Simulation summary

Formula; Symmetry; System; Method; Remark; Result
In5P4As; R-3m; -; DFT-PBEsol; -; "G_H 38.36 GPa; aggregate Young's modulus Y (VRH) 99.51 GPa; elastic stiffness coefficient c11 131.6 GPa; elastic stiffness coefficient c12 51.91 GPa; elastic stiffness coefficient c13 62.63 GPa; elastic stiffness coefficient c33 118.1 GPa"
wolframite-type ScNbO4; P2/c; Er dopant on a Sc site (ErSc), 1/4 substitution; DFT-PBEsol; -; "a 4.867 angstrom; b lattice parameter 5.659 angstrom; lattice parameter c 5.115 angstrom; average distance from the impurity site to the 6 nearest atoms 2.223 angstrom; relative variation of the volume per atom 1.957 %"
YbGa2Al2; I4/mmm; neutral N interstitial, 25-atom cell; DFT-HSE06; doubtful; DOS near E_F (about ±0.4 eV) 0.232 states/eV per atom
K2AuAgO4; Amm2; (010) face, slab thickness = 4.3 Å; MACE-MPA-0 (machine-learned potential); -; surface energy γ 0.22 J/m^2
In2Ga2AsSb3; P3m1; Te substituting for As, 1 in 4; DFT (LDA); -; theoretical energy gap between occupied and unoccupied states 0.000 eV
Mg4Pt3; R-3m; (0001) surface, 14.1 Å film; DFT-HSE06; -; E_vac − E_F 3.31 eV
MgBi2Te4; R-3m; -; r2SCAN+rVV10; -; theoretical minimum vertical band gap 1.015 eV
Hf2S; P63/mmc; -; DFT-r2SCAN; -; DOS near E_F (about ±0.4 eV) 0.432 states/eV per atom
TiS3; P21/m; Al dopant on a S site (AlS) (site 2 of 3), 1/24 substitution; vdW-DF2; doubtful; "total magnetic moment per cell 0.004 Bohr magnetons; largest local spin magnetic moment μ_spin 0.000 Bohr magnetons"
W5Cr; C2/m; -; DFT (LDA); -; DOS near E_F (about ±0.2 eV) 0.558 states/eV per atom
USbTe; P4/nmm; (100) face, slab thickness = 4.2 Å; DFT-PBEsol; -; E_vac − E_F 4.45 eV
Zr2TiS6; P-3m1; neutral Cu interstitial, 36-atom cell, from the pure elements; BEEF-vdW; doubtful: it includes the strain energy of another functional's geometry; defect formation enthalpy ΔH_f 0.19 eV
B4PAs2Sb; Cm; (010) surface, 8.5 Å film; TPSS; -; IP 5.22 eV
Hg3ZnS2Se2; Pmm2; I dopant on a S site (IS) (next to 4 Hg), 1/8 substitution; DFT-HSE06; -; "theoretical largest eigenvalue gap in the neighborhood of the Fermi level 0.487 eV; theoretical energy gap between occupied and unoccupied states 0.000 eV"
Ge2As2Te5; P-3m1; Cr substituting for Ge, 1 in 8; r2SCAN+rVV10; -; "a 4.102 angstrom; lattice parameter c 16.75 angstrom; average distance from the impurity site to the 6 nearest atoms 2.833 angstrom; relative variation of the volume per atom -1.064 %"
Nb5Bi; Cmmm; -; r2SCAN+SOC; -; theoretical bandgap energy 0.00 eV
LaMnSbO6; P312; (11-20) surface, 5.1 Å film; DFT-HSE06; -; electron affinity χ 4.58 eV
Nb4Pd9Pt3; Cm; -; PET-OMat-S (machine-learned potential); -; bulk modulus 211 GPa
NaAg2TlSe2; P-3m1; (11-20) face, slab thickness = 11.1 Å; WC; -; electron affinity χ 4.15 eV
1T-PtS2; -; -; HSE06+D3; -; harmonic average of the effective mass of holes over crystal directions 1.183 m₀
SrLaCu2Sb2; P-3m1; (11-20) surface, 6.6 Å film; DFT-HSE06; -; DOS near E_F (about ±0.2 eV) 0.387 states/eV per atom
Sn3Ge5Si4; Cm; C substituting for Ge (site 5 of 5), 1 in 15; AM05; doubtful: it includes the strain energy of another functional's geometry; energy of substitution 1.97 eV
Al8Si; I4/mmm; (101) face, slab thickness = 14.4 Å; DFT-r2SCAN; -; "mean nearest-neighbour distance 2.746 angstrom; slab thickness between the outermost nuclei 13.12 angstrom; minimum distance between any two atoms 2.697 angstrom"
Ba2Zn3In2; C2/m; Al dopant on a Zn site (AlZn) (4-fold site), 1/12 substitution; DFT-HSE06; -; DOS near E_F (about ±0.4 eV) 0.572 states/eV per atom